| formula | system | method | remark | ⁶⁷Zn quadrupole coupling constant (C_Q) [MHz] |
|---|---|---|---|---|
| amorphous phase of InGaZnO$_{4}$ (3 K/ps quench) | Zn atom (bonded to 4 O; 3.65 Å from the defect) at an O vacancy holding one H (charge -1; as H on metal; the missing O was bonded to 2 Ga and 1 Zn; nearest metals Zn at 1.4 Å, Ga at 1.4 Å, Ga at 2.0 Å, Zn at 3.4 Å and Zn at 3.7 Å) | LAK on r2SCAN geometries | such values missed their lab check; a learned potential made the glass; it may ionize in a larger cell; metals trap two of the electrons, and in HSE06 such forms are almost never as stable as charge +1 | 28.1 |